Calculated properties

Within PBEsol ΔSCF on r²SCAN+rVV10 geometries, an O atom (bonded to C and Al) of gaseous isopropoxodimethylaluminium (AlMe2(OiPr)) (gas phase, single molecule) (remark: its lab check passed, but lacked some of these elements) is found to have a core-level O 1s binding energy (from the vacuum level, calibrated to one measured line) of 536.92 eV and a core-level O 1s binding-energy shift (relative to O bonded to 2 H in gaseous H2O) of -2.98 eV.
Within RPBE//rev-vdW-DF2, the reaction 3 MoO2I2(g) + SiH(CH3)3(g) → Mo(s) + 2 MoOI3(g) + SiO(g) + 3 CO(g) + 5 H2(g) (remark: this method missed its lab check, putting depositions too far uphill) is found to have an electronic reaction energy of 9.08 eV, a reaction free energy with each gas at 1 bar (200 °C) of 3.57 eV, a reaction free energy with each gas at 1 bar (300 °C) of 2.63 eV and a reaction free energy with each gas at 1 bar (400 °C) of 1.67 eV.